Simulation summary

Formula & Symmetry & Theory & Result \\
\hline
Hg$_{6}$TiP$_{4}$Cl$_{7}$ & No. 205 & r2SCAN meta-GGA & unsigned on-site spin magnetic moment (Ti, w/ SOC) 0.79 μ_B \\
Ti2PdPt3 & Cmmm & r2SCAN meta-GGA & unsigned on-site spin magnetic moment (Ti, w/ SOC) 0.50 μ_B; total spin magnetization with SOC 1.25 μB per formula unit \\
Hf2TiZnN & P4/mmm & r2SCAN meta-GGA & unsigned on-site spin magnetic moment (Ti, w/ SOC) 0.33 μ_B \\
Ce$_{2}$NpN$_{2}$Se$_{2}$ & No. 12 & r2SCAN meta-GGA & unsigned on-site spin magnetic moment (Ce, w/ SOC) 0.90 μ_B; unsigned on-site spin magnetic moment (Np, w/ SOC) 2.33 μ_B; total spin magnetization with SOC 4.85 μB per formula unit \\
NaCrPuO$_{6}$ & No. 15 & r2SCAN+U & unsigned on-site spin magnetic moment (Pu, w/ SOC) 2.28 μ_B; total spin magnetization with SOC 2.88 μB per formula unit \\
Na$_{2}$CeYTe$_{4}$ & No. 10 & r2SCAN+rVV10 & unsigned on-site spin magnetic moment (Ce, w/ SOC) 1.03 μ_B \\
YTa2Co9 & R-3m & r2SCAN meta-GGA & unsigned on-site spin magnetic moment (Y, w/ SOC) 0.21 μ_B; total spin magnetization with SOC 13.70 μB per formula unit \\
BaAmCl$_{6}$ & No. 148 & r2SCAN+rVV10 & unsigned on-site spin magnetic moment (Am, w/ SOC) 4.92 μ_B; total spin magnetization with SOC 4.87 μB per formula unit \\
K3MnZr2Te6 & C2/m & r2SCAN+rVV10 & unsigned on-site spin magnetic moment (Mn, w/ SOC) 4.49 μ_B; unsigned on-site spin magnetic moment (Zr, w/ SOC) 0.28 μ_B \\
NiSn2F6 & C2/c & r2SCAN+U & unsigned on-site spin magnetic moment (Ni, w/ SOC) 1.75 μ_B \\
Rb2K2IrO4 & C2/m & r2SCAN meta-GGA & unsigned on-site spin magnetic moment (Ir, w/ SOC) 1.12 μ_B; unsigned on-site spin magnetic moment (O, w/ SOC) 0.26 μ_B \\
Ta5Mn6Al & Immm & r2SCAN meta-GGA & unsigned on-site spin magnetic moment (Ta, w/ SOC) 0.15 μ_B; total spin magnetization with SOC 1.73 μB per formula unit \\
YTaFe & P4/nmm & r2SCAN meta-GGA & unsigned on-site spin magnetic moment (Fe, w/ SOC) 1.46 μ_B \\
NaCa$_{2}$PuO$_{6}$ & No. 14 & r2SCAN meta-GGA & unsigned on-site spin magnetic moment (Pu, w/ SOC) 1.06 μ_B; total spin magnetization with SOC 0.97 μB per formula unit \\
TlPu2S6 & Immm & r2SCAN meta-GGA & unsigned on-site spin magnetic moment (Pu, w/ SOC) 4.22 μ_B; total spin magnetization with SOC 8.68 μB per formula unit \\
SrTaF6 & R-3m & r2SCAN meta-GGA & unsigned on-site spin magnetic moment (Ta, w/ SOC) 0.38 μ_B \\